According to hybrid DFT (HSE06), a vanadium-on-Ge substitution in cristobalite-like GeSe2 (I-42d) has a nearest-neighbor V-Se distance (charge state -3) of 2.44 Å and an off-center displacement of V (charge state -3) of 0.52 Å.